Relaxed structures from a DFT study of a free-standing (110) film of 8 cation layers cut from polar orthorhombic (Pca21) ZrO2; polar axis c, with 3 HF taken up on each face per 37 Å² cell

They can include metastable forms, forms that only their symmetry keeps from distorting, and reference structures, such as a clean host or a free molecule. Many lattices were held, and may come from another functional. Learned potentials proposed many of the starting structures, and made any amorphous part.

A film (6 F, 6 H, 32 O and 16 Zr atoms), relaxed in r2SCAN+rVV10:
60
Lattice="5.0847 0 0 0 7.3097 0 0 0 30.8" pbc="T T F"
H 2.139 2.057 6.995
F 1.122 0.283 7.358
O 2.488 2.872 7.391
H 3.473 2.812 7.457
F 5.035 3.16 7.599
H 4.471 5.392 8.008
O 5.016 5.419 8.804
F 3.278 0.687 8.919
Zr 1.242 3.588 9.09
O 2.409 5.364 9.177
Zr 1.304 7.109 9.242
O 0.662 1.719 9.776
O 3.105 3.187 10.158
Zr 3.758 5.228 10.715
Zr 3.877 1.478 10.849
O 0.486 4.1 11.017
O 0.011 6.869 10.975
O 2.562 7.124 11.095
O 0.002 1.752 12.516
O 3.036 4.685 12.524
Zr 1.266 0.038 12.749
O 2.544 1.92 12.666
Zr 1.242 3.586 12.871
O 0.523 5.546 13.379
O 3.074 7.047 13.871
Zr 3.787 1.713 14.377
Zr 3.792 5.253 14.495
O 5.064 3.393 14.592
O 0.53 0.618 14.707
O 2.52 3.558 14.747
O 3.071 1.173 16.195
O 5.061 5.546 16.159
O 2.521 5.709 16.322
Zr 1.245 3.852 16.41
Zr 1.244 0.079 16.526
O 0.523 2.054 17.026
O 3.051 3.551 17.538
Zr 3.777 5.52 18.049
Zr 3.814 1.76 18.152
O 5.083 7.18 18.233
O 2.539 0.063 18.398
O 0.483 4.411 18.377
O 0.017 1.973 19.802
O 3.025 5.009 19.885
O 2.545 2.244 19.979
Zr 1.322 0.325 20.057
Zr 1.218 3.894 20.183
O 0.535 5.918 20.713
O 3.169 0.071 21.152
Zr 3.812 2.015 21.673
O 4.938 3.717 21.698
Zr 3.835 5.549 21.852
F 0.631 1.06 22.014
O 2.463 3.81 22.145
H 1.892 3.75 22.921
F 5.038 5.964 23.385
F 3.337 1.533 23.517
H 1.493 6.17 23.469
O 2.484 6.18 23.538
H 2.736 7.085 23.805
